Calculated properties

At the r²SCAN on HSE06 geometries level, a pair made of Ge on a lattice site and B on a lattice site in diamond (carbon) (charge 0, spin 1/2, about C3v symmetry, nucleus: C with 4 C at 1.53 to 1.55 Å, 2.29 Å from the atom with the most spin, mean of 3 alike) shows a ∫(ρ↑ − ρ↓) dV over the atom's Voronoi cell of 0.043 electrons.
At the r²SCAN+rVV10 level, the etch step (*Ge)2(*GeH)Ge(OH) + HBr(g) → (*Ge)2(*GeH)GeBr + H2O(g) (HBr replacing OH) on germanium (100)-(2×1) surface whose dimers each carry one OH and one H, with OH always on the same side of the row (reactive Ge, pre-reaction bond lengths O 1.80, Ge 2.44, Ge 2.45, Ge 2.52 Å, 1.80 Å bond broken, 1.28 nm² supercell) shows an outward surface dipole change per cell from before to after the step, with any gas-phase product removed of -0.20 e Å.
According to binary-encounter-Bethe (BEB) theory on G0W0 levels//ωB97X-D3(BJ), gaseous WO2(OH) (name: hydroxodioxotungsten) (remark: not checked against measurements) has a Maxwellian electron-impact ionization rate coefficient at T_e = 2 eV of 1.6e-16 m³/s, a Maxwellian electron-impact ionization rate coefficient at T_e = 3 eV of 1.5e-15 m³/s, a Maxwellian electron-impact ionization rate coefficient at T_e = 5 eV of 1.1e-14 m³/s and a Maxwellian electron-impact ionization rate coefficient at T_e = 10 eV of 6e-14 m³/s.
According to rev-vdW-DF2, Pt(MeCp)Me3 adsorbed on bare RuAl(110) (molecular adsorbate, areal density 1.00 nm⁻²) (remark: the same calculation in r2SCAN+rVV10 missed its lab check; partly dissociated, with a bond stretched by over 18%; at best metastable, as a reacted form is lower in r2SCAN+rVV10) has an adsorption energy, negative when adsorption is favourable of -2.56 eV.
According to HSE06, N on Si's site with added H near the interface of Si4O5N2 on Si(001) (3.9 Å into the Si from interface 1) (remark: one site in one model; not checked against measurements) has a binding energy E_b (> 0 if bound) with respect to the H interstitial 5.5 Å deep in Si, for E_F at the Si VBM of 1.45 eV, a hydrogen binding energy relative to its interstitial position 5.5 Å into the silicon (Fermi energy at the centre of the Si band gap, positive if favourable) of 2.19 eV and a binding energy E_b vs. H_i located 5.5 Å into the Si (E_F at the Si CBM, positive = bound) of 1.96 eV.
According to HSE06 on r²SCAN geometries, an O atom (bonded to 3 Ga; 3.01 Å from the defect) (the lower in coupling of 2 such) at an O vacancy holding one H (charge -1; as H on metal; the missing O was bonded to 3 Ga; nearest metals Ga at 1.7 Å, Ga at 1.7 Å, Ga at 2.0 Å, Ga at 3.3 Å and Ga at 3.3 Å) in amorphous-phase Ga2O3 (remark: such values missed their lab check; a learned potential made the glass; metals trap two of the electrons) has a nuclear quadrupole coupling constant C_Q of ¹⁷O of 5.94 MHz.
At the rev-vdW-DF2 level, H loss from adsorbed AlH(CH3)2 to give Al(CH3)2* and H* on the Al/Sc termination of Al3Sc(111) after preadsorption of 4.3 N(CH3)2/nm² (surface cell area 1.16 nm²) (remark: this method puts whole depositions too far uphill) shows a ΔE_rxn (species adsorbed separately) of -0.15 eV.
According to HSE06, In on Hf's site near the interface of amorphous HfO2 on amorphous InGa3Zn2O8 (1.4 Å into the amorphous HfO2 from interface 2, at a site bonded to 6 O) (remark: one site in one model; a metastable level; the glass itself may hold the carrier; this method missed its lab check; includes rebonding) has a vertical trap level E_T − E_V(a-InGa3Zn2O8) for charge 0 → -1 of 2.62 eV, a reorganisation energy released in charge state -1 after vertical charge transition from 0 of 1.65 eV and a ΔQ (0/-1) of 5.3 amu^½ Å.
At the r²SCAN on r²SCAN+rVV10 geometries level, a C atom (in C4H10Al; bonded to 2 H, C and Al; one of 2 alike) of the adsorbed product of the step O-H* + AlEt3 → O-AlEt2* + C2H6 on hydroxylated monoclinic ZrO2(001), with 7.5 bridging OH per nm² (coverage 0.93 per nm²) (remark: the product may have lower forms) shows a net Bader charge of the carbon atom in the ground state of -0.63 e, a final-state Bader charge of C, including the core-hole charge of -1.30 e, an extra electrons in the adsorbate's Bader volumes with the core hole relative to the ground state (overestimate of charge transfer) of 0.10 and a spread of the C 1s initial-state shifts across like atoms (highest minus lowest) of 0.16 eV.
At the HSE06 on r²SCAN geometries level, an In atom (bonded to 6 O; 2.87 Å from the defect) at interstitial H (charge +1; as a hydroxyl; nearest metals Ga at 2.5 Å, In at 2.6 Å, Ga at 2.7 Å, In at 2.9 Å and Ga at 2.9 Å) in amorphous phase of In-Ga-Zn-O with 2:3:1 cation stoichiometry (remark: such values missed their lab check, which had only other elements; a learned potential made the glass) shows a ¹¹⁵In nuclear quadrupole coupling constant (C_Q) of 175 MHz.
According to PBEsol, the band of the bend of OH bonded to Si (mixed with the Si-O stretch of OH bonded to Si; one mode per cell) at the reacting site before the step O-HfBr3* + H2S → O-HfBr2(SH)* + HBr (earlier: HfBr4 binds at O-H and loses Br as HBr) on α-cristobalite SiO2(101) slab bearing 4.9 single silanols (≡Si-OH) per square nanometer of surface (cell area 1.6 nm²) (remark: not checked against measurements; rough, from few k-points) has an IR band intensity per simulation cell (sum over both field directions parallel to the surface) of 200 km/mol.
At the dielectric-dependent r²SCAN hybrid on r²SCAN geometries level, interstitial Be at the perfect 60° dislocation in silicon in Fd-3m, #227 (Burgers vector 1/2⟨110⟩, line along ⟨110⟩, glide plane (111), core structure: glide set, with a 5/7 ring and its core atoms paired along the line, one defect per 15.4 Å of line) (remark: the same calculation in r2SCAN missed its lab check) shows a binding energy to the dislocation (positive = attractive) for a mid-gap Fermi level, charge state 0 at the core and +1 in the bulk of 1.37 eV.